First-principles data

orthorhombic AuO8S2Y (Amm2, #38)
functional: LDA
calculated band gap: 1.55 eV

rhombohedral ordered Mg0.5Zn0.5O (R-3m, #166), +1.2% (0001) biaxial strain
functional: GLLB-SC
calculated band gap: 4.81 eV
expt.: Mg0.5Zn0.5O (alloy): band gap 4.5 eV (film, metastable solid solution)

trigonal AgNiPdSn (P3m1, #156)
functional: PBE
calculated band gap: 0.00 eV

rhombohedral MoRh3Zr2 (R-3m, #166)
functional: PBE
calculated band gap: 0.00 eV